Calculations on the Ru₃Pt₂Ag (010) surface [Cm, monoclinic] (8.1 Å thick film) with r2SCAN yield a surface energy of 2.28 J/m².

With optB88-vdW, we obtain for the (110) surface of NbRu5Si4 [P4/mmm] (8.2 Å film) (remark: doubtful: it includes the strain energy of another functional's geometry) a surface energy of 2.03 J/m².

Calculations on the RbNaMgO₂ (001) surface [C2/c, monoclinic] (6.9 Å thick film) with r2SCAN yield a surface energy of 0.83 J/m².

With PBEsol, we obtain for the RbScTe₂ (11-20) surface [R-3m, rhombohedral] (6.4 Å thick film) a surface energy of 0.45 J/m².

Calculations on the (110) surface of BaAg2Sb2 [P4/nmm] (9.5 Å film) with PBEsol yield a surface energy of 0.67 J/m².

With PBEsol, we obtain for the (010) surface of TiTaO4 [P2/c] (5.6 Å film) a surface energy of 0.98 J/m².

Calculations on the In₂GaAs₂Sb (100) surface [I-4m2, tetragonal] (10.7 Å thick film) with r2SCAN+rVV10+SOC (remark: doubtful: it includes the strain energy of another functional's geometry) yield a surface energy of 0.63 J/m².

Calculations on the (010) surface of TaNbMo2 [Cmm2] (11.4 Å film) with MACE-MPA-0 (machine-learned potential) yield a surface energy of 2.57 J/m².

With HSE03, we obtain for the (110) surface of Co3Ga2 [P4/mmm] (5.9 Å film) (remark: doubtful: it includes the strain energy of another functional's geometry) a surface energy of 1.01 J/m².

With PBEsol, we obtain for the SnTe₂ (110) surface [Pa-3, cubic] (7.9 Å thick film) a surface energy of 0.22 J/m².

With PBEsol, we obtain for the Sr₂ZnPBi (110) surface [Cmc2₁, orthorhombic] (8.5 Å thick film) a surface energy of 0.73 J/m².

With r2SCAN, we obtain for the Ti₅Pd (100) surface [Cmmm, orthorhombic] (8.7 Å thick film) a surface energy of 1.90 J/m².

Calculations on the BaPdAlSi₂ (100) surface [I-4m2, tetragonal] (4.3 Å thick film) with r2SCAN yield a surface energy of 0.84 J/m².

Calculations on the BaYAgSe₃ (110) surface [Cmcm, orthorhombic] (4.0 Å thick film) with HSE12s (remark: doubtful: it includes the strain energy of another functional's geometry) yield a surface energy of 0.61 J/m².

With r2SCAN, we obtain for the Cr₈Ru₅ (10-11) surface [R-3m, rhombohedral] (11.8 Å thick film) a surface energy of 3.10 J/m².

With PET-OMat-S (machine-learned potential), we obtain for the LaMoO₄ (010) surface [C2/c, monoclinic] (17.2 Å thick film) a surface energy of 0.55 J/m².

With PBEsol, we obtain for the Sc₂Pt₅Zn (100) surface [Pbam, orthorhombic] (11.1 Å thick film) a surface energy of 2.24 J/m².

Calculations on the La₂Ni₂Ga (100) surface [Cmmm, orthorhombic] (9.8 Å thick film) with HSE06 (remark: doubtful: it includes the strain energy of another functional's geometry) yield a surface energy of 1.11 J/m².

Calculations on the Pt₈Al (100) surface [I4/mmm, tetragonal] (16.5 Å thick film) with LDA (remark: doubtful: it includes the strain energy of another functional's geometry) yield a surface energy of 2.87 J/m².

With MACE-MPA-0 (machine-learned potential), we obtain for the NpCu₂Ge₂ (100) surface [I4/mmm, tetragonal] (8.0 Å thick film) a surface energy of 1.34 J/m².

With vdW-DF2, we obtain for the AuAg₅Zn₆ (010) surface [Cmmm, orthorhombic] (13.1 Å thick film) (remark: doubtful: it includes the strain energy of another functional's geometry) a surface energy of 0.29 J/m².

With LDA, we obtain for the Zr₂Ge (10-10) surface [P-62m, hexagonal] (6.4 Å thick film) (remark: doubtful: it includes the strain energy of another functional's geometry) a surface energy of 2.18 J/m².

Calculations on the (110) surface of Ta5Mo3 [P4/mmm] (9.1 Å film) with r2SCAN yield a surface energy of 2.73 J/m².

Calculations on the Mg₂GaAl₂ (100) surface [P2/m, monoclinic] (13.0 Å thick film) with PET-MAD-S 1.6 (machine-learned potential) (remark: doubtful) yield a surface energy of 0.81 J/m².

Calculations on the Hf₂Ni₂Ga (100) surface [P4/mbm, tetragonal] (10.3 Å thick film) with r2SCAN-L (remark: doubtful: it includes the strain energy of another functional's geometry) yield a surface energy of 2.14 J/m².

Calculations on the (100) surface of ZnTiO3 [P-1] (9.9 Å film) with PBEsol yield a surface energy of 0.47 J/m².

With MS0, we obtain for the (001) surface of Mo [Pm-3n] (3.1 Å film) (remark: doubtful: it includes the strain energy of another functional's geometry) a surface energy of 3.06 J/m². Measurements on Mo (Im-3m) find a mean surface energy of 1.96 J/m² (solid at melting point).

Calculations on the SrCu₂In₅ (001) surface [C2/m, monoclinic] (8.1 Å thick film) with HSE06 (remark: doubtful: it includes the strain energy of another functional's geometry) yield a surface energy of 0.68 J/m².

Calculations on the RbLiSnCl₆ (11-20) surface [P312, trigonal] (13.0 Å thick film) with r2SCAN+D3(BJ) yield a surface energy of 0.32 J/m².

Calculations on the (001) surface of NbWB [Cmcm] (4.7 Å film) with r2SCAN+SOC yield a surface energy of 3.80 J/m².

Calculations on the Co₂PtNi₈ (001) surface [C2/m, monoclinic] (16.1 Å thick film) with vdW-DF-C09 (remark: doubtful: it includes the strain energy of another functional's geometry) yield a surface energy of 3.52 J/m².

Calculations on the Rb₂AgRhCl₆ (110) surface [Fm-3m, cubic] (7.0 Å thick film) with PET-OMat-S (machine-learned potential) yield a surface energy of 0.20 J/m².